ordered In0.75Ga0.25Te (R-3m) by GGA-PBEsol → ΔE_f -0.27 eV/atom
Ni2CuS6 (C2/m) by r2SCAN+D3(BJ) → ΔE_f -0.33 eV/atom
Hf2MoRu (P4/mmm) by mBEEF (remark: doubtful: it includes the strain energy of another functional's geometry) → ΔE_f -0.45 eV/atom
KSrBr3 (Cmcm) by vdW-DF-C09 (remark: doubtful: it includes the strain energy of another functional's geometry) → ΔE_f -2.38 eV/atom